compound & space group & system & method & remark & result \\
\hline
amorphous indium-gallium oxide (1:5 In:Ga) & - & O atom (bonded to 1 In and 2 Ga at 1.87 to 2.08 Å), quenched, defect-free, sample ID 3 & HSE06 on r2SCAN geometries & such values missed their lab check; a learned potential made the glass & ¹⁷O quadrupole coupling constant (C_Q) 6.46 MHz \\
one Pb atom on free-standing monolayer h-BN with a four-atom hole (one N and its three neighbours) whose 6 rim atoms each carry one H & - & - & rev-vdW-DF2 on r2SCAN+rVV10 geometries & not checked against measurements; assumes that the spin changes freely & penetration barrier through the sheet from the landing site 1.79 eV \\
cubic CdTe & F$\bar{4}$3m, No. 216 & (110)[1$\bar{1}$0] shear loading, all other σ$_{ij}$ = 0 & r²SCAN & past the first instability in r2SCAN & stiffness of the softest long-wavelength acoustic mode at a shear strain of 49% 0.8 GPa; stiffness of the softest long-wavelength acoustic mode at a shear strain of 56% -10.6 GPa \\
(110) surface of CuCl & - & reaction Cu* + Cl* + Hacac(g) → Cu(acac)* + HCl(g) at a top Cu atom (originally bonded to 3 Cl), surface area of 1.60 nm² per cell & RPBE//r2SCAN+rVV10 & not checked against measurements; the whole slab distorted, so it may not be the real surface & reaction energy ΔE for taking up the ligand 1.52 eV \\
In-Ga-Zn oxide (amorphous, 1:4:1 metal atomic ratio) & - & O atom (bonded to 3 Ga; 2.88 Å from the defect) at an O vacancy (charge +2; the missing O was bonded to 3 Ga; nearest metals Ga at 2.4 Å, Ga at 2.7 Å, Ga at 2.9 Å, Ga at 3.3 Å and Ga at 3.5 Å) & r²SCAN & not checked against measurements; a learned potential made the glass; without the cell's charged background, about 0.2 eV higher per unit of positive charge; with the core hole its sign may differ & O 1s binding energy shift in the initial-state approximation, relative to the O mean in the pristine film 0.15 eV; initial-state O 1s core-level shift (CLS) from the same atom's binding energy in the pristine structure 0.07 eV \\
initially bare diamond(100), with symmetric dimers (2×1), after adsorbing 11.9 HF per nm² & - & surface area of 1.01 nm² per cell & r2SCAN+rVV10 & r2SCAN+rVV10's magnetism here may be an artefact; this method missed its lab check on level shifts & E$_{VBM}$ − E$_{vac}$ for the upper half of the slab -7.19 eV; lowest unoccupied state in the upper half of the slab, referenced to the vacuum level -1.77 eV \\
amorphous indium-zinc oxide (5:1 In:Zn) & - & In atom (neighbours O at 2.15, 2.17, 2.19, 2.26 and 2.42 Å; H at 1.86 Å; nearest metal In at 3.28 Å; 1.86 Å from the defect) at interstitial H (charge -1; as H on metal; nearest metals In at 1.9 Å, In at 2.0 Å, Zn at 2.7 Å, In at 2.9 Å and In at 3.5 Å) & r²SCAN & not checked against measurements; a learned potential made the glass; usually not the lowest form at this charge; includes a lasting rearrangement of the glass; without the cell's charged background, about 0.2 eV higher per unit of positive charge; with the core hole its sign may differ & In 1s binding energy shift in the initial-state approximation, relative to the In mean in the pristine film 0.08 eV; initial-state In 1s core-level shift (CLS) from the same atom's binding energy in the pristine structure 0.28 eV \\
InAs(110) clean surface & - & reaction TiCl4 → TiCl3* + Cl* (dissociative adsorption), A = 1.57 nm² per surface cell & rev-vdW-DF2//r2SCAN+rVV10 & not checked against measurements & E$_{ads}$ before reaction (negative = bound) -0.80 eV; ΔE$_{rxn}$ from the separated reactants to the product -0.84 eV \\